Simulation summary

Formula	Symmetry	Functional	Remark	Result
orthorhombic V2Al3Zn3	C222	HSE03	doubtful	arithmetic mean of the Voigt and Reuss shear moduli 68.49 GPa; Hill Young's modulus E_H 168.7 GPa; highest Γ-point phonon frequency of the simulation cell 342.2 cm⁻¹; polycrystalline Poisson's ratio ν (Hill average) 0.232; longitudinal wave velocity of the polycrystalline aggregate 6.071 km s⁻¹; isotropic aggregate V_S 3.588 km s⁻¹
trigonal W2Cu	P-3m1	SevenNet-0 (machine-learned potential)	-	arithmetic mean of the Voigt and Reuss shear moduli 36.59 GPa; Hill Young's modulus E_H 104.7 GPa; C11 351.8 GPa; C12 231.7 GPa; C13 153.3 GPa; C33 505.1 GPa
cubic NbIrPb	F-43m	DFT (LDA)	-	arithmetic mean of the Voigt and Reuss shear moduli 60.32 GPa; Hill Young's modulus E_H 163.3 GPa; C11 266.6 GPa; C12 144.9 GPa; C44 59.95 GPa
monoclinic Au2CdSiS3Te	Cm	PET-MAD-S 1.6 (machine-learned potential)	-	arithmetic mean of the Voigt and Reuss shear moduli 13.98 GPa; Hill Young's modulus E_H 36.94 GPa; polycrystalline Poisson's ratio ν (Hill average) 0.321; longitudinal wave velocity of the polycrystalline aggregate 2.835 km s⁻¹; isotropic aggregate V_S 1.455 km s⁻¹; Debye temperature (elastic) 168.6 K
trigonal Cd2HgSeTe2	P3m1	PET-OMAD-S (machine-learned potential)	-	arithmetic mean of the Voigt and Reuss shear moduli 13.91 GPa; Hill Young's modulus E_H 37.69 GPa; C11 66.76 GPa; C12 34.27 GPa; C13 29.01 GPa; C33 71.43 GPa
hexagonal La2Cu2GeSn	P-6m2	DFT-PBEsol	-	arithmetic mean of the Voigt and Reuss shear moduli 44.45 GPa; Hill Young's modulus E_H 112.2 GPa; C11 158.4 GPa; C12 58.80 GPa; C13 53.01 GPa; C33 91.20 GPa
tetragonal CoNiCu2	I-4m2	MACE-MPA-0 (machine-learned potential)	-	arithmetic mean of the Voigt and Reuss shear moduli 75.14 GPa; Hill Young's modulus E_H 195.9 GPa; C11 221.3 GPa; C12 134.9 GPa; C13 139.7 GPa; C33 225.6 GPa
trigonal Nb2W2RuC5	P3m1	PET-OMat-S (machine-learned potential)	-	arithmetic mean of the Voigt and Reuss shear moduli 169.4 GPa; Hill Young's modulus E_H 430.4 GPa; C11 523.9 GPa; C12 196.5 GPa; C13 158.8 GPa; C33 751.1 GPa
monoclinic Nb2WTiC4	Cm	PET-OMat-S (machine-learned potential)	-	arithmetic mean of the Voigt and Reuss shear moduli 119.6 GPa; Hill Young's modulus E_H 312.2 GPa; polycrystalline Poisson's ratio ν (Hill average) 0.305; longitudinal wave velocity of the polycrystalline aggregate 7.031 km s⁻¹; isotropic aggregate V_S 3.722 km s⁻¹; Debye temperature (elastic) 553.7 K
orthorhombic MgAg3	Pmmm	SevenNet-0 (machine-learned potential)	-	arithmetic mean of the Voigt and Reuss shear moduli 19.95 GPa; Hill Young's modulus E_H 55.15 GPa; polycrystalline Poisson's ratio ν (Hill average) 0.383; longitudinal wave velocity of the polycrystalline aggregate 3.637 km s⁻¹; isotropic aggregate V_S 1.586 km s⁻¹; Debye temperature (elastic) 202.7 K
orthorhombic LiSbS2	Pnma	SevenNet-0+D3(BJ) (machine-learned potential)	-	arithmetic mean of the Voigt and Reuss shear moduli 9.91 GPa; Hill Young's modulus E_H 27.19 GPa; polycrystalline Poisson's ratio ν (Hill average) 0.372; longitudinal wave velocity of the polycrystalline aggregate 3.586 km s⁻¹; isotropic aggregate V_S 1.619 km s⁻¹; Debye temperature (elastic) 196.5 K
orthorhombic Ag2GeTe3	Cmc21	DFT-PBEsol	-	arithmetic mean of the Voigt and Reuss shear moduli 14.45 GPa; Hill Young's modulus E_H 39.36 GPa; highest Γ-point phonon frequency of the simulation cell 227.8 cm⁻¹; polycrystalline Poisson's ratio ν (Hill average) 0.362; longitudinal wave velocity of the polycrystalline aggregate 3.301 km s⁻¹; isotropic aggregate V_S 1.535 km s⁻¹
ZnCuSi	F-43m	SevenNet-l3i5 (machine-learned potential)	-	arithmetic mean of the Voigt and Reuss shear moduli 20.33 GPa; Hill Young's modulus E_H 56.61 GPa; C11 103.6 GPa; C12 79.12 GPa; C44 28.61 GPa; polycrystalline Poisson's ratio ν (Hill average) 0.392
tetragonal LaCuAl5	P4/mmm	PET-OMAD-S (machine-learned potential)	-	arithmetic mean of the Voigt and Reuss shear moduli 36.86 GPa; Hill Young's modulus E_H 95.11 GPa; C11 129.4 GPa; C12 41.99 GPa; C13 53.78 GPa; C33 121.5 GPa
cubic ScNbRu4	F-43m	PET-OMat-S (machine-learned potential)	-	arithmetic mean of the Voigt and Reuss shear moduli 65.40 GPa; Hill Young's modulus E_H 178.5 GPa; C11 268.6 GPa; C12 196.4 GPa; C44 97.31 GPa; polycrystalline Poisson's ratio ν (Hill average) 0.365
TiVWN3	P-6	MACE-MPA-0 (machine-learned potential)	-	arithmetic mean of the Voigt and Reuss shear moduli 176.8 GPa; Hill Young's modulus E_H 458.4 GPa; C11 653.0 GPa; C12 267.3 GPa; C13 211.8 GPa; C33 696.0 GPa